Calculated properties

HSE06 run on 4H-SiC (P63mc), Al on Si's site next to B on C's site, 4H polytype, charge -1, spin 1/2, on the hexagonal site of Si and the quasi-cubic site of C, about Cs symmetry, nucleus: Si with 3 C at 1.89 to 1.90 Å and 1 B at 1.91 Å, 1.91 Å from the atom with the most spin (remark: the isotropic part lacks core polarization) finished: A_iso(²⁹Si) = 21.9 MHz, A_dip(²⁹Si) (A∥ = A_iso + 2A_dip) = 1.13 MHz